First-principles data

compound  space group  system  functional  result
Mo₂Ti₂CN  I4̄m2  -  DFT-LDA  volume per atom 12.2 Å^3/atom
ordered Ge₁.₅Si₁.₅N₄  Pm  (001) biaxial strain, ε = +0.8%  r2SCAN meta-GGA  E_strained − E_unstrained 1.729 meV atom⁻¹; avg. in-plane stress (+ = tension) 3.307 GPa
PdK₂F₄  I4/mmm  (001) biaxial strain, ε = -2%  DFT (PBE)  relative change in the (001) interplanar spacing 1.663 %
CuAu-ordered InGaP2  P-4m2  -  DFT (PBE)  G_VRH 39.08 GPa; E_Hill 98.09 GPa; C11 125.5 GPa; C12 24.48 GPa; C13 48.99 GPa